Simulation summary

We ran RPBE at r²SCAN's lattice on the H-F pair (H_i–F_O) in m-hafnium oxide (charge 0, at a 3-fold site of O, C1 symmetry, local vibrational mode: the 2nd highest of 3) and found that its ω_harm is 1352 cm^-1.
We ran ωB97X-D3(BJ) on gaseous YH3⁻ (doublet, anion of: yttrium trihydride) and found that its harmonic frequency ω_1 (of 6 modes, lowest first) is 433 cm^-1, its harmonic frequency ω_2 (of 6 modes, lowest first) is 466 cm^-1, its harmonic frequency ω_3 (of 6 modes, lowest first) is 467 cm^-1, its harmonic frequency ω_4 (of 6 modes, lowest first) is 1256 cm^-1, its harmonic frequency ω_5 (of 6 modes, lowest first) is 1259 cm^-1 and its harmonic frequency ω_6 (of 6 modes, lowest first) is 1320 cm^-1.
When a gain peak (mostly the bend of OH bonded to two Al and Hf; the lower in wavenumber of 2 such) in the infrared difference spectrum (after less before, reacting groups only, field normal to the surface, 20 cm-1 line width) of the step O-H* + HfI4 → O-HfI3* + HI on α-Al2O3(0001) (hydroxylated, bridging OH: 15.3 nm⁻²) (1.4 nm² cell) is calculated with r²SCAN+rVV10 (remark: such values missed their lab check in r2SCAN+rVV10; the product may have lower forms), the harmonic vibrational wavenumber ν̃ is 1083 cm^-1.
We ran r²SCAN+rVV10 on the band of the Ge-Si stretch of SiH bonded to two Cl and Ge (mixed with the motion of the slab's own bonds; one mode per cell) at the reacting site after the step SiH2Cl2(g) → SiHCl2* + H* (at the two atoms of one dimer (bare Si and bare Ge)) on (2×1) reconstruction of clean Si(001) (2.4 nm² cell) (remark: the product may have lower forms) and found that its harmonic vibrational wavenumber ν̃ is 360 cm^-1 and its harmonic vibrational frequency upon H-to-D isotopic substitution is 346 cm^-1.